DFT results

orthorhombic Ni₂CuAgC₈N₈ [Amm2, No. 38]
functional: PET-OMat-S+D3(BJ) (machine-learned potential)
remark: doubtful: the cell and its end members may not have kept one structure
energy of mixing from NiCuC4N4 and NiAgC4N4 in the Cmcm structure: 12.29 meV/atom